Calculated properties

When a pair made of a Ba dopant on a Hf site and a H interstitial defect (Ba_Hf–H_i) in monoclinic HfO2 (space group P2_1/c) (q = -3, 3-fold coordinated O site, host O–Hf bond lengths 2.04–2.14 Å) is calculated with r²SCAN, the Bader charge of one O atom 3.0 Å from the defect center is -1.27 e, the Bader charge of one O atom 3.1 Å from the defect center is -1.34 e, the Bader charge of one O atom 3.2 Å from the defect center is -1.33 e, the Bader charge of one O atom 3.3 Å from the defect center is -1.26 e, the Bader charge of one O atom 3.4 Å from the defect center is -1.35 e and the Bader charge of one Hf atom 3.4 Å from the defect center is 2.61 e.